Computed values

With r2SCAN meta-GGA, we obtain for one N atom captured by the Si monovacancy in CoSi (cobalt monosilicide) in P2$_1$3, no. 198 (N next to 3 Co) a shortest N-Co distance of 1.85 Å and a distance of N from the nearest ideal Si site (a vacated one) of 0.58 Å.